Computed values

r²SCAN+D3(BJ)-ATM gives HfSe2Br2 (#12) a ΔHf of -1.35 eV per atom.
LDA gives CaSrSi (#131) a ΔHf of -0.41 eV per atom.
r2SCAN predicts that Ga3Al2N4P (#44) has a ΔHf of -0.79 eV per atom.
LDA predicts that AgPdPtSb (#216) (remark: doubtful: it includes the strain energy of another functional's geometry) has a ΔHf of -0.16 eV per atom.
MACE-MPA-0 (machine-learned potential) predicts that SrSb2HfO6 (#146) has a ΔHf of -2.41 eV per atom.
MACE-MPA-0 (machine-learned potential) gives LuIr2Al3 (P6/mmm) a ΔHf of -0.81 eV per atom.
BEEF-vdW gives TiCaLi2O4 (#121) a ΔHf of -2.82 eV per atom.
PBEsol predicts that La2ZnNiSb2 (P-6m2) has a ΔHf of -0.79 eV per atom.
PBEsol predicts that In6NP2As3 (#156) has a ΔHf of -0.05 eV per atom.
r²SCAN+D3(BJ) predicts that VNa2KSe4 (#121) has a ΔHf of -1.11 eV per atom.
PET-OMAD-S (machine-learned potential) predicts that Na2CdSe2 (P3m1) has a ΔHf of -0.84 eV per atom.
r2SCAN gives AgGdO (#129) a ΔHf of -2.10 eV per atom.
r2SCAN gives Sn2CaSe3 (#164) a ΔHf of -1.01 eV per atom.
PBEsol predicts that C3Ge2Si (#44) has a ΔHf of 0.47 eV per atom.
PET-MAD-S 1.6 (machine-learned potential) gives AlW2 (#140) a ΔHf of 0.10 eV per atom.
HSE06 predicts that CGeSi4 (P3m1) (remark: doubtful: it includes the strain energy of another functional's geometry) has a ΔHf of 0.32 eV per atom.
SevenNet-l3i5 (machine-learned potential) gives SnZn2AuLa (#107) a ΔHf of -0.54 eV per atom.
AM05 gives CuPtHfSi2 (#119) a ΔHf of -0.72 eV per atom.
HSE06 gives Bi2As2STe5 (R3m) (remark: doubtful: it includes the strain energy of another functional's geometry) a ΔHf of -0.09 eV per atom.
r2SCAN gives AlCuBeSe3 (#8) a ΔHf of -0.79 eV per atom.
r²SCAN+SOC predicts that VTaP2 (Pmc21) has a ΔHf of -0.86 eV per atom.
BEEF-vdW gives ScMgNO (#51) a ΔHf of -2.22 eV per atom.
BEEF-vdW gives CuRbTe (#194) a ΔHf of -0.62 eV per atom.
LAK predicts that CdCaSrAsSb (#36) (remark: doubtful: it includes the strain energy of another functional's geometry) has a ΔHf of -0.96 eV per atom.